Simulation summary

When TaGa (Cmmm) is calculated with OFR2, the mean atomic volume is 16.1 A^3/atom.

When BaAu₄ZnIn (I4̄m2) is calculated with HSE06 (remark: without LO-TO splitting), the highest phonon wavenumber at q = 0 (without LO–TO splitting) is 174 cm⁻¹.

When BaPbF2Br2 (P4mm) is calculated with MS1 (remark: doubtful), the harmonic average of the effective mass of holes over crystal directions is 2.153 m0.

When BeCa₃O₄ (I4̄2m) is calculated with MACE-MPA-0 (machine-learned potential) (remark: doubtful: it relaxed to a cell whose proportions differ from the given one's by over 8%), the mean atomic volume is 13.9 A^3/atom.